DFT results

formula, case, theory, remark, ¹⁷O C_Q [MHz]
low-density amorphous structure of InGaZnO4 at 4.75 grams per cubic centimetre, "O atom (bonded to 2 In and 1 Ga; 2.07 Å from the defect) at an O vacancy (charge +2; the missing O was bonded to 2 In and 1 Ga; nearest metals In at 1.9 Å, In at 2.5 Å, Ga at 2.7 Å, Ga at 3.4 Å and In at 3.8 Å)", LAK on r²SCAN geometries, such values missed their lab check; a learned potential made the glass, 6.47